Computed values

| Compound | Space group | System | Theory | Energy of formation [eV] |
|---|---|---|---|---|
| vacancy-ordered double perovskite PtRb2Cl6 | Fm-3m | neutral Pt monovacancy (V_Pt), 36-atom cell, from the pure elements | GGA-PBE | 5.7 |